Calculated properties

| compound | space group | case | method | remark | smallest-magnitude principal value of the ¹¹B hyperfine tensor [MHz] | intermediate-magnitude principal value of the ¹¹B hyperfine tensor [MHz] | boron-11 HFC principal value (largest in magnitude) [MHz] | core contribution to A_iso(¹¹B) [MHz] |
|---|---|---|---|---|---|---|---|---|
| BN | F-43m | Si on B's site next to Si on B's site, charge +1, spin 1/2, about C2v symmetry, nucleus: B with 4 N at 1.53 to 1.58 Å, 2.55 Å from the atom with the most spin, mean of 2 alike | HSE | in a test radical the isotropic part was over 25% off the all-electron value | 6.45 | 6.64 | 11.1 | 0.80 |